Relaxed structures from a DFT study of these cases:
- a Si vacancy with added H near the interface of SiO2 on Si(001) (model 2)
- a Si vacancy near the interface of SiO2 on Si(001) (model 2)

They can include metastable forms and reference structures, such as a clean host or a free molecule. Learned potentials proposed many of the starting structures, and made any amorphous part.

A periodic cell (H6O84Si166), relaxed in r2SCAN:
256
Lattice="12.1738 0 0 0 12.1738 0 0.0833 -0.0539 29.9199" pbc="T T T"
H 12.08 8.172 0.07
Si 9.03 6.945 0.226
Si 7.005 10.743 0.558
Si 4.071 5.242 0.665
O 7.812 7.931 0.673
Si 0.896 0.411 0.831
O 8.555 5.572 0.943
H 3.484 1.225 1.123
Si 10.023 3.007 1.105
O 3.816 6.79 1.063
Si 11.123 7.752 1.108
Si 4.87 1.75 1.227
Si 12.16 4.095 1.228
O 2.003 11.42 1.151
Si 10.874 11.643 1.278
O 2.937 9.095 1.895
Si 7.277 8.836 1.954
Si 6.107 0.048 2.225
Si 8.69 4.584 2.245
Si 1.089 2.334 2.315
Si 4.697 3.754 2.372
Si 3.494 7.644 2.419
Si 9.876 1.148 2.497
Si 12.011 6.063 2.478
Si 10.95 9.652 2.482
Si 2.468 10.561 2.465
Si 6.692 4.262 3.549
Si 5.541 7.995 3.514
Si 8.987 9.183 3.637
Si 4.308 11.493 3.626
Si 7.884 0.658 3.653
Si 2.917 3.006 3.688
Si 1.752 6.674 3.715
Si 10.226 5.453 3.834
Si 0.59 10.225 3.844
Si 11.6 1.812 3.893
Si 6.078 6.119 4.905
Si 3.631 1.162 4.986
Si 7.254 2.469 5.013
Si 4.892 9.709 5.025
Si 8.443 10.989 5.034
Si 2.344 4.837 5.061
Si 9.587 7.341 5.058
Si 10.917 3.653 5.178
Si 1.176 8.429 5.178
Si 12.17 12.107 5.151
Si 4.241 5.475 6.321
Si 1.848 0.567 6.431
Si 5.432 1.817 6.378
Si 9.053 3.035 6.448
Si 7.799 6.698 6.418
Si 11.451 7.882 6.438
Si 3.057 9.092 6.413
Si 6.654 10.355 6.421
Si 10.278 11.543 6.428
Si 0.568 4.271 6.497
Si 4.825 3.656 7.734
Si 6.037 -0.008 7.771
Si 9.67 1.198 7.792
Si 1.199 2.402 7.785
Si 8.434 4.873 7.79
Si 12.092 6.09 7.829
Si 3.629 7.269 7.757
Si 7.217 8.523 7.783
Si 10.882 9.719 7.787
Si 2.441 10.921 7.783
Si 11.529 1.787 9.13
Si 3.014 3.035 9.136
Si 1.786 6.712 9.133
Si 9.048 9.117 9.13
Si 0.575 10.323 9.102
Si 7.846 0.598 9.151
Si 6.616 4.255 9.158
Si 10.263 5.468 9.163
Si 5.403 7.912 9.156
Si 4.237 11.543 9.165
Si 3.628 1.199 10.509
Si 7.193 2.405 10.519
Si 10.888 3.613 10.476
Si 2.393 4.877 10.477
Si 6.023 6.104 10.515
Si 9.666 7.321 10.501
Si 1.187 8.542 10.509
Si 8.462 10.94 10.498
Si 12.146 12.12 10.486
Si 4.788 9.714 10.555
Si 1.815 0.519 11.842
Si 9.052 2.98 11.82
Si 0.551 4.257 11.798
Si 11.503 7.962 11.83
Si 10.317 11.508 11.846
Si 4.2 5.483 11.876
Si 7.848 6.741 11.864
Si 6.629 10.383 11.858
Si 5.378 1.837 11.957
Si 2.967 9.1 11.963
Si 1.207 2.389 13.073
Si 8.393 4.828 13.112
Si 12.082 6.12 13.118
Si 9.659 1.134 13.175
Si 7.258 8.606 13.225
Si 4.768 3.71 13.309
Si 3.573 7.235 13.31
Si 10.959 9.743 13.306
Si 5.977 12.143 13.289
Si 2.411 10.934 13.363
Si 11.548 1.81 14.373
Si 10.23 5.435 14.394
Si 7.847 0.54 14.575
Si 2.88 3.059 14.586
Si 6.669 4.302 14.604
Si 1.669 6.559 14.614
Si 5.465 7.924 14.563
Si 9.084 9.24 14.649
Si 0.573 10.369 14.771
Si 4.234 11.508 14.788
Si 11.195 3.726 15.662
Si 9.321 7.148 15.747
Si 7.498 2.472 15.842
Si 1.394 4.507 15.799
Si 6.319 6.229 15.923
Si 12.177 0.217 15.981
Si 3.693 1.335 15.963
Si 1.226 8.385 16.044
Si 4.86 9.57 16.149
Si 8.503 11.043 16.143
O 7.891 6.709 16.458
Si 4.219 6.006 16.925
Si 11.332 7.601 16.908
Si 9.529 2.717 17.113
Si 10.149 0.35 17.201
Si 5.646 2.023 17.192
Si 1.796 1.08 17.324
Si 3.312 8.152 17.373
O 1.47 4.476 17.452
Si 6.785 10.001 17.534
O 5.521 3.418 18.011
H 2.094 0.037 18.331
O 5.889 0.871 18.307
Si 1.689 3.204 18.46
O 11.284 7.537 18.524
O 9.228 3.485 18.557
Si 4.414 4.432 18.635
O 10.475 10.01 18.739
O 3.022 8.48 18.963
Si 6.012 11.609 19.019
O 3.155 3.481 19.091
Si 10.655 11.56 19.242
Si 7.334 8.505 19.395
O 6.407 7.174 19.536
O 8.91 8.055 19.529
Si 10.43 8.57 19.465
O 0.576 3.319 19.633
O 4.569 11.195 19.636
O 12.169 11.76 19.809
O 5.036 4.965 20.034
Si 9.034 3.18 20.14
O 8.122 1.864 20.304
O 7.016 11.724 20.289
O 9.646 11.848 20.485
Si 5.522 6.368 20.642
Si 3.023 8.255 20.567
H 7.034 9.312 20.595
O 2.441 -0.022 20.788
O 10.465 2.813 20.782
O 11.218 8.753 20.844
Si 8.242 0.373 20.918
Si 12.048 2.915 21.029
O 8.361 4.4 20.971
O 4.215 7.255 21.032
O 1.56 7.739 21.031
Si 3.717 11.179 21.003
Si 0.862 0.021 21.115
O 3.23 9.674 21.3
O 0.448 1.509 21.552
Si 0.123 7.944 21.743
O 6.446 5.957 21.917
O 11.624 6.49 21.904
O 0.124 3.974 22.204
Si 7.434 4.718 22.278
O 0.619 11.188 22.329
O 4.616 11.638 22.257
H 8.166 0.37 22.381
O 6.651 3.352 22.695
Si 12.002 5.347 22.97
O 0.215 8.756 23.142
O 8.309 5.148 23.577
Si 0.068 10.319 23.552
O 4.998 1.556 23.713
O 1.16 5.831 23.724
Si 4.629 -0.008 23.779
O 10.703 10.761 23.794
Si 6.147 2.62 24.053
O 10.855 5.271 24.085
O 3.168 11.935 24.436
Si 9.456 4.751 24.651
O 5.722 11.408 24.68
O 7.356 1.837 24.81
O 9.597 3.142 24.785
O 8.209 10.628 24.78
O 5.616 6.35 24.94
O 0.958 10.585 24.884
O 5.516 3.742 25.02
O 3.249 5.206 24.986
O 6.321 8.877 24.966
Si 9.727 11.081 25.043
Si 1.669 5.407 25.185
O 9.672 0.517 25.284
Si 6.737 10.383 25.376
Si 8.838 1.894 25.469
Si 4.759 5.081 25.466
Si 2.395 11.015 25.51
O 0.986 3.978 25.588
Si 6.037 7.591 25.883
O 3.286 9.717 25.89
O 9.189 5.441 26.094
O 1.306 6.608 26.216
O 10.307 10.149 26.226
O 2.913 2.485 26.569
O 7.359 7.229 26.74
O 0.45 1.559 26.813
Si 1.37 2.919 26.764
O 4.829 7.894 26.914
O 2.167 11.781 26.914
O 8.717 2.216 27.045
O 6.692 10.518 27.008
O 4.741 5.132 27.084
H 3.611 2.637 27.216
Si 8.262 6.011 27.293
Si 3.718 8.995 27.285
O 12.018 8.495 27.503
Si 1.092 7.426 27.601
Si 11.127 9.867 27.578
Si 0.894 0.239 27.679
O 7.297 4.797 27.787
O 12.004 11.208 27.842
O 2.42 8.297 27.948
O 5.419 2.903 28.09
O 1.098 3.704 28.136
Si 5.756 4.497 28.152
O 5.498 0.281 28.27
O 4.417 10.042 28.317
Si 5.831 10.855 28.371
O 9.26 0.143 28.509
O 9.132 6.586 28.538
Si 8.844 1.709 28.558
O 0.902 6.282 28.75
O 10.003 9.784 28.769
Si 5.841 1.66 29.057
O 1.233 0.754 29.182
O 7.432 1.804 29.334
Si 1.277 4.782 29.304
O 9.849 2.642 29.413
O 5.448 5.13 29.599
Si 9.374 11.083 29.594
O 2.848 4.7 29.754

A periodic cell (H6O84Si166, charge -1, net moment 1 μB), relaxed in r2SCAN:
256
Lattice="12.1738 0 0 0 12.1738 0 0.0833 -0.0539 29.9199" pbc="T T T"
H 12.097 8.178 0.077
Si 9.044 6.952 0.218
Si 7.013 10.745 0.562
Si 4.072 5.23 0.657
O 7.821 7.923 0.682
Si 0.892 0.404 0.848
O 8.585 5.562 0.914
H 3.485 1.226 1.105
Si 10.022 2.999 1.104
O 3.818 6.781 1.053
Si 11.135 7.75 1.11
O 2.005 11.413 1.147
Si 4.87 1.751 1.216
Si 12.161 4.083 1.228
Si 10.876 11.632 1.295
O 2.94 9.088 1.887
Si 7.282 8.834 1.958
Si 6.104 0.049 2.224
Si 8.695 4.587 2.232
Si 1.091 2.328 2.324
Si 4.697 3.749 2.369
Si 3.499 7.636 2.411
Si 9.874 1.144 2.499
Si 12.018 6.055 2.475
Si 10.955 9.641 2.493
Si 2.472 10.553 2.463
Si 6.695 4.264 3.54
Si 5.543 7.991 3.511
Si 8.989 9.179 3.643
Si 4.31 11.488 3.625
Si 7.882 0.655 3.654
Si 2.922 3.001 3.693
Si 1.758 6.668 3.713
Si 10.228 5.451 3.829
Si 0.598 10.22 3.847
Si 11.598 1.807 3.897
Si 6.082 6.116 4.904
Si 3.634 1.157 4.989
Si 7.258 2.47 5.01
Si 4.894 9.704 5.025
Si 8.445 10.987 5.037
Si 2.348 4.832 5.064
Si 9.59 7.336 5.061
Si 10.919 3.652 5.178
Si 1.181 8.422 5.18
Si 12.174 12.102 5.154
Si 4.245 5.472 6.323
Si 1.851 0.563 6.434
Si 5.437 1.815 6.378
Si 9.056 3.033 6.449
Si 7.802 6.693 6.421
Si 11.455 7.878 6.441
Si 3.061 9.088 6.416
Si 6.655 10.348 6.421
Si 10.282 11.539 6.43
Si 0.57 4.268 6.5
Si 4.83 3.653 7.736
Si 6.04 -0.013 7.771
Si 9.675 1.195 7.793
Si 1.202 2.398 7.789
Si 8.439 4.869 7.793
Si 12.097 6.086 7.834
Si 3.632 7.266 7.761
Si 7.221 8.519 7.786
Si 10.886 9.714 7.79
Si 2.442 10.917 7.786
Si 11.533 1.782 9.134
Si 3.019 3.033 9.139
Si 1.789 6.71 9.14
Si 9.053 9.111 9.133
Si 0.578 10.317 9.108
Si 7.85 0.589 9.151
Si 6.621 4.252 9.16
Si 10.267 5.465 9.168
Si 5.406 7.91 9.16
Si 4.24 11.541 9.166
Si 3.63 1.196 10.513
Si 7.196 2.396 10.516
Si 10.894 3.609 10.48
Si 2.398 4.873 10.483
Si 6.029 6.102 10.517
Si 9.674 7.319 10.508
Si 1.189 8.539 10.519
Si 8.469 10.934 10.502
Si 12.147 12.114 10.493
Si 4.79 9.714 10.558
Si 1.818 0.511 11.847
Si 9.053 2.973 11.816
Si 0.555 4.258 11.806
Si 11.507 7.959 11.846
Si 4.207 5.483 11.878
Si 7.852 6.74 11.866
Si 6.634 10.372 11.859
Si 10.325 11.491 11.859
Si 5.384 1.835 11.959
Si 2.973 9.097 11.969
Si 1.211 2.385 13.074
Si 8.406 4.823 13.101
Si 12.086 6.114 13.133
Si 9.666 1.128 13.173
Si 7.275 8.607 13.234
Si 4.775 3.709 13.313
Si 3.576 7.229 13.316
Si 10.96 9.735 13.334
Si 5.984 12.137 13.287
Si 2.401 10.926 13.373
Si 11.548 1.816 14.376
Si 10.211 5.465 14.397
Si 7.854 0.538 14.576
Si 2.88 3.07 14.586
Si 6.68 4.313 14.599
Si 1.674 6.584 14.627
Si 5.477 7.915 14.562
Si 9.09 9.204 14.68
Si 0.588 10.34 14.805
Si 4.239 11.501 14.782
Si 11.196 3.75 15.646
Si 7.51 2.48 15.831
Si 1.378 4.522 15.788
Si 9.378 7.154 15.82
Si 3.702 1.336 15.949
Si 6.354 6.236 15.937
Si 12.183 0.211 15.968
Si 1.149 8.348 16.091
Si 4.851 9.559 16.145
Si 8.513 11.037 16.137
O 7.911 6.697 16.485
Si 4.234 6.01 16.911
Si 11.435 7.213 17.04
Si 9.545 2.724 17.101
Si 10.157 0.353 17.191
Si 5.657 2.031 17.178
Si 1.809 1.065 17.311
Si 3.272 8.145 17.343
O 1.507 4.449 17.434
Si 6.782 10.003 17.523
O 5.534 3.42 18.007
H 2.108 0.015 18.312
O 5.901 0.881 18.297
Si 1.716 3.186 18.444
O 9.238 3.481 18.556
Si 4.422 4.438 18.621
O 11.298 7.477 18.662
O 10.54 10.02 18.728
O 3.026 8.481 18.949
Si 6.02 11.617 19.003
O 3.173 3.476 19.094
Si 10.677 11.566 19.23
Si 7.333 8.53 19.396
O 6.434 7.176 19.541
Si 10.458 8.591 19.473
O 0.588 3.308 19.607
O 8.914 8.137 19.565
O 4.574 11.22 19.634
O 12.181 11.804 19.822
O 5.045 4.971 20.026
Si 9.049 3.187 20.137
O 8.144 1.87 20.323
O 7.021 11.737 20.278
Si 3.026 8.261 20.547
O 9.658 11.842 20.473
Si 5.529 6.375 20.629
H 6.975 9.327 20.59
O 2.453 -0.001 20.809
O 10.481 2.841 20.793
Si 8.258 0.367 20.907
O 11.215 8.823 20.88
Si 12.068 2.943 21.012
O 8.367 4.406 20.967
O 4.221 7.264 21.021
O 1.562 7.757 21.033
Si 3.722 11.186 20.994
Si 0.871 0.058 21.124
O 3.231 9.682 21.284
O 0.471 1.549 21.57
Si 0.126 7.99 21.74
O 6.441 5.958 21.918
O 11.616 6.543 21.926
O 0.159 4.027 22.163
Si 7.432 4.72 22.266
O 4.62 11.624 22.263
H 8.179 0.348 22.372
O 0.62 11.242 22.355
O 6.651 3.349 22.679
Si 12.007 5.377 22.955
O 0.254 8.792 23.151
O 8.299 5.135 23.579
Si 0.073 10.348 23.557
O 5 1.557 23.71
O 1.157 5.85 23.735
Si 4.641 -0.008 23.773
O 10.701 10.764 23.806
Si 6.152 2.625 24.039
O 10.853 5.254 24.061
O 3.185 11.951 24.456
Si 9.456 4.757 24.648
O 5.728 11.418 24.69
O 7.357 1.84 24.8
O 9.595 3.15 24.826
O 8.207 10.612 24.797
O 5.578 6.353 24.938
O 0.948 10.63 24.905
O 5.524 3.746 25.006
O 3.232 5.164 25.014
O 6.291 8.881 24.966
Si 9.722 11.079 25.052
Si 1.658 5.409 25.191
O 9.661 0.515 25.293
Si 6.73 10.377 25.383
Si 8.827 1.893 25.481
Si 4.751 5.065 25.477
Si 2.387 11.045 25.521
O 0.933 4.002 25.6
Si 6.01 7.589 25.879
O 3.252 9.746 25.937
O 9.198 5.478 26.08
O 1.323 6.616 26.223
O 10.305 10.15 26.238
O 2.853 2.519 26.494
H 3.174 1.644 26.722
Si 1.302 2.91 26.743
O 7.342 7.241 26.727
O 0.374 1.553 26.842
O 4.804 7.899 26.913
O 2.178 11.884 26.901
O 6.679 10.509 27.016
O 8.683 2.19 27.061
O 4.772 5.13 27.09
Si 8.27 6.041 27.283
Si 3.702 8.995 27.311
O 12.005 8.466 27.5
Si 1.089 7.412 27.614
Si 11.126 9.84 27.582
Si 0.861 0.24 27.696
O 7.327 4.826 27.799
O 12.046 11.155 27.84
O 2.406 8.297 27.976
O 5.547 2.891 28.076
O 1.082 3.688 28.128
Si 5.788 4.486 28.151
O 5.471 0.274 28.267
O 4.412 10.035 28.343
Si 5.827 10.852 28.384
O 9.326 0.124 28.498
O 9.142 6.629 28.522
Si 8.856 1.675 28.567
O 0.895 6.262 28.751
O 10.013 9.767 28.78
Si 5.863 1.647 29.055
O 1.211 0.751 29.193
Si 1.276 4.759 29.3
O 7.458 1.688 29.373
O 9.842 2.638 29.41
O 5.453 5.11 29.599
Si 9.391 11.073 29.601
O 2.846 4.692 29.747

A periodic cell (H6O84Si166, charge -2), relaxed in r2SCAN:
256
Lattice="12.1738 0 0 0 12.1738 0 0.0833 -0.0539 29.9199" pbc="T T T"
H 12.075 8.141 0.072
Si 9.029 6.907 0.216
Si 7.003 10.704 0.567
Si 4.09 5.209 0.661
O 7.81 7.883 0.683
Si 0.893 0.382 0.862
O 8.572 5.52 0.918
H 3.483 1.195 1.107
Si 10.033 2.975 1.124
O 3.834 6.756 1.063
Si 11.12 7.718 1.112
Si 4.87 1.715 1.227
Si 12.172 4.065 1.242
O 2.002 11.386 1.16
Si 10.871 11.609 1.297
O 2.942 9.06 1.892
Si 7.279 8.795 1.967
Si 6.103 0.012 2.234
Si 8.695 4.558 2.248
Si 1.092 2.304 2.34
Si 4.702 3.719 2.373
Si 3.502 7.609 2.424
Si 9.875 1.117 2.513
Si 12.014 6.034 2.487
Si 10.948 9.614 2.494
Si 2.469 10.523 2.474
Si 5.542 7.961 3.528
Si 6.696 4.232 3.556
Si 4.306 11.457 3.64
Si 7.88 0.626 3.667
Si 2.925 2.975 3.704
Si 1.758 6.644 3.724
Si 8.985 9.15 3.653
Si 10.225 5.428 3.841
Si 11.597 1.782 3.912
Si 0.593 10.189 3.854
Si 6.078 6.084 4.922
Si 3.633 1.129 5.005
Si 7.253 2.438 5.027
Si 4.893 9.675 5.044
Si 2.346 4.806 5.076
Si 9.586 7.309 5.077
Si 8.439 10.957 5.052
Si 10.914 3.626 5.191
Si 1.179 8.395 5.194
Si 12.171 12.072 5.164
Si 4.241 5.44 6.344
Si 1.847 0.533 6.449
Si 5.433 1.783 6.401
Si 7.798 6.664 6.439
Si 3.058 9.058 6.435
Si 6.652 10.32 6.445
Si 10.279 11.51 6.443
Si 9.053 3.005 6.464
Si 0.568 4.239 6.512
Si 11.454 7.85 6.457
Si 9.675 1.167 7.806
Si 1.196 2.368 7.804
Si 4.823 3.619 7.762
Si 8.437 4.841 7.812
Si 12.094 6.056 7.849
Si 3.628 7.234 7.781
Si 7.222 8.489 7.811
Si 10.884 9.686 7.806
Si 2.435 10.888 7.806
Si 6.03 12.13 7.8
Si 0.571 10.29 9.132
Si 7.852 0.56 9.163
Si 11.529 1.753 9.155
Si 3.007 2.998 9.165
Si 6.619 4.222 9.181
Si 10.268 5.432 9.187
Si 1.783 6.678 9.161
Si 5.403 7.878 9.182
Si 9.058 9.081 9.158
Si 4.221 11.513 9.198
Si 7.203 2.365 10.532
Si 10.893 3.58 10.506
Si 2.386 4.84 10.506
Si 6.031 6.073 10.544
Si 9.686 7.285 10.534
Si 1.177 8.506 10.54
Si 8.478 10.913 10.518
Si 12.137 12.085 10.518
Si 3.595 1.161 10.556
Si 4.775 9.678 10.582
Si 9.058 2.93 11.844
Si 0.551 4.221 11.842
Si 1.774 0.491 11.913
Si 4.199 5.452 11.895
Si 7.865 6.706 11.892
Si 11.516 7.912 11.889
Si 6.634 10.347 11.853
Si 10.319 11.483 11.894
Si 5.383 1.799 11.959
Si 2.953 9.055 11.999
Si 8.425 4.785 13.128
Si 9.714 1.125 13.234
Si 1.14 2.358 13.152
Si 12.096 6.063 13.184
Si 7.282 8.595 13.231
Si 4.782 3.67 13.308
Si 10.951 9.708 13.345
Si 5.986 12.104 13.284
Si 3.56 7.186 13.351
Si 2.361 10.872 13.411
Si 10.211 5.45 14.434
Si 11.482 1.962 14.543
Si 5.473 7.907 14.537
Si 7.848 0.536 14.567
Si 2.906 2.991 14.569
Si 6.672 4.29 14.596
Si 1.687 6.497 14.699
Si 9.073 9.215 14.686
Si 4.235 11.453 14.761
Si 0.545 10.275 14.861
Si 7.511 2.472 15.828
Si 9.338 7.177 15.803
Si 12.156 0.2 15.95
Si 3.711 1.26 15.936
Si 1.606 4.421 15.943
Si 6.335 6.231 15.905
Si 11.289 4.073 16.019
Si 4.838 9.539 16.123
Si 8.509 11.058 16.143
Si 1.065 8.24 16.156
O 7.87 6.699 16.464
Si 4.209 6.057 16.856
Si 9.537 2.779 17.106
Si 11.297 7.025 17.137
Si 10.145 0.406 17.197
Si 5.645 2.009 17.161
O 11.531 5.414 17.161
Si 1.79 1.05 17.265
Si 3.231 8.16 17.308
Si 6.759 10.013 17.503
O 5.428 3.406 17.954
Si 1.661 3.323 18.076
O 5.921 0.913 18.335
H 2.097 0.109 18.369
Si 4.375 4.495 18.535
O 9.017 3.427 18.567
O 11.163 7.475 18.711
O 10.572 10.073 18.673
O 3.01 3.679 18.931
O 3.054 8.508 18.926
Si 6.025 11.626 18.996
O 0.455 3.543 19.189
Si 10.69 11.611 19.223
Si 7.267 8.566 19.405
O 6.473 7.14 19.526
Si 10.426 8.679 19.472
O 4.587 11.227 19.646
O 8.865 8.327 19.675
O 12.183 11.854 19.85
O 5.012 4.965 19.963
Si 9.022 3.162 20.151
O 7.05 11.713 20.257
O 8.164 1.851 20.518
Si 3.035 8.255 20.513
O 9.677 11.819 20.49
O 10.531 2.855 20.633
Si 5.525 6.351 20.584
H 6.76 9.318 20.575
Si 12.111 3.156 20.668
O 2.473 -0.019 20.838
O 11.254 8.957 20.834
Si 8.273 0.304 20.956
O 8.4 4.394 21.018
O 4.227 7.255 20.985
O 1.559 7.742 20.975
Si 3.733 11.166 21.002
Si 0.903 0.252 21.072
O 0.698 1.841 21.213
O 3.229 9.664 21.279
Si 0.169 8.15 21.703
O 0.15 4.31 21.777
O 6.411 5.919 21.892
O 11.567 6.799 22.097
Si 7.427 4.718 22.277
O 4.632 11.574 22.283
H 8.167 0.174 22.415
O 0.517 11.713 22.467
O 6.658 3.349 22.715
Si 11.995 5.452 22.847
O 0.458 9.094 22.99
Si 0.107 10.578 23.517
O 8.272 5.165 23.6
O 5.017 1.533 23.685
O 1.152 5.767 23.696
Si 4.655 -0.029 23.779
O 10.696 10.774 23.797
O 10.857 5.133 23.939
Si 6.142 2.61 24.053
O 3.208 11.962 24.478
Si 9.464 4.732 24.606
O 5.744 11.4 24.703
O 7.328 1.828 24.85
O 9.563 3.125 24.791
O 8.221 10.584 24.799
O 5.574 6.327 24.92
O 6.315 8.855 24.946
O 0.938 10.757 24.91
O 5.475 3.714 25.018
O 3.21 5.178 25.023
Si 9.73 11.072 25.049
Si 1.622 5.364 25.168
O 9.646 0.503 25.306
Si 6.744 10.351 25.379
Si 8.817 1.882 25.487
Si 4.73 5.056 25.466
Si 2.401 11.064 25.537
O 0.945 3.937 25.59
Si 6.024 7.564 25.853
O 3.239 9.718 25.888
O 9.245 5.447 26.06
O 1.243 6.569 26.195
O 10.324 10.151 26.236
O 2.905 2.493 26.55
O 7.353 7.187 26.696
O 0.447 1.527 26.836
Si 1.354 2.895 26.767
O 4.82 7.888 26.884
O 6.692 10.467 27.015
O 2.21 11.796 26.969
O 8.722 2.202 27.067
O 4.753 5.114 27.085
H 3.591 2.586 27.218
Si 8.281 5.987 27.253
Si 3.702 8.979 27.263
O 12.011 8.467 27.504
Si 1.078 7.388 27.587
Si 11.136 9.848 27.585
Si 0.907 0.219 27.713
O 7.315 4.768 27.744
O 2.416 8.25 27.918
O 12.037 11.169 27.866
O 5.443 2.872 28.082
O 1.097 3.678 28.142
Si 5.777 4.468 28.138
O 5.515 0.249 28.268
O 4.407 10.017 28.304
Si 5.831 10.817 28.374
O 9.269 0.118 28.519
O 9.119 6.569 28.519
Si 8.853 1.684 28.574
O 0.906 6.25 28.744
O 10.008 9.763 28.772
Si 5.85 1.63 29.06
O 1.224 0.744 29.214
O 7.44 1.775 29.349
Si 1.286 4.754 29.312
O 9.859 2.615 29.427
O 5.47 5.095 29.59
Si 9.377 11.055 29.607
O 2.865 4.679 29.739
